Calculated properties

crystal; space group; system; observed; functional; remark; result
TeO2; Fdd2; -1% uniaxial strain along [010]; unstrained TeO2 (phase not stated): refractive index 2.26 (single crystal, at 630 nm, anomalous Bragg diffraction geometry); HSE06+BSE; -; "energy of the lowest bright exciton 4.546 eV; refractive index at 589 nm with excitons 2.314"
cubic aluminum orthoniobate; F-43m, No. 216; at p = 4 GPa; -; HSE06+BSE; -; "energy of the lowest bright exciton 4.210 eV; refractive index at 589 nm with excitons 1.619"
pyrite-type zinc dioxide; -; (110) plane strained biaxially by +1%, remaining dimensions unchanged; -; G0W0+BSE; doubtful: the k-points may have missed a band edge, or a crossing of bands; energy of the lowest bright exciton 4.477 eV
M'-yttrium orthotantalate; -; biaxially strained by +1% in the (100) plane; -; HSE06+BSE; doubtful: the result may have an error that comes from the set-up or the analysis; energy of the lowest bright exciton 5.440 eV
B-Ta2O5; C2/c; -0.5% biaxial strain in the (001) plane; unstrained Ta2O5 (phase not stated): refractive index 2.24 (single crystal, at 514.5 nm); HSE06+BSE; -; "energy of the lowest bright exciton 4.428 eV; refractive index at 589 nm with excitons 2.405"
rhombohedral As2BaO4; R-3m, No. 166; -; -; G0W0+BSE; doubtful: differences from other cells or methods may come from unequal k-meshes, smearings or other settings; energy of the lowest bright exciton 3.101 eV
rhombohedral CaIn2O6Ti; R3, No. 146; -; -; HSE06+BSE; -; "energy of the lowest bright exciton 3.968 eV; refractive index at 589 nm with excitons 2.268"